r2SCAN meta-GGA gives Sc6Mg3O (space group R-3m) a Sc–O nearest-neighbor distance of 2.23 Å and a Mg–Mg nearest-neighbor distance of 3.16 Å.

r2SCAN meta-GGA gives orthorhombic Ra4CaCu2O6(CO3) (space group Amm2) (remark: Its Cu is formally divalent, but has no moment here. Opposed spins weren't tried, and may lie lower and have a far wider gap, so this state and its values may be false) an electron mass parallel to the b-axis of 0.71 m0 and a c-axis electron effective mass of 0.75 m0.

r2SCAN+rVV10 gives orthorhombic Th2AmAs3 (space group Immm) a magnetization M of 0.00 μB/atom.

r2SCAN meta-GGA gives tetragonal Sr2CaPt4Sn3 (space group P-4m2) an ε′(633 nm) of -2.0 and an imaginary part of the dielectric function at 633 nm of 9.6.

r2SCAN meta-GGA gives monoclinic Y2MnCoSi2C (space group Cm) an elastic stiffness C46 of 5.5 GPa.

r2SCAN+U gives monoclinic U2Pu3O10 (space group C2/m) a formation energy of -3.65 eV/atom.

r2SCAN meta-GGA gives trigonal TlAgRhF6 (space group P312) a 4d orbital population per Rh atom (occupied states) of 6.8, a mean energy of the filled rhodium 4d states measured from the valence band edge of -2.92 eV, a 2p orbital population per F atom (occupied states) of 5.6 and a mean energy of the filled fluorine 2p states measured from the valence band edge of -4.12 eV.

r2SCAN meta-GGA predicts that RhIrPt (space group P4/nmm) has a Rh–Ir nearest-neighbor distance of 2.69 Å and a Pt–Pt nearest-neighbor distance of 2.72 Å.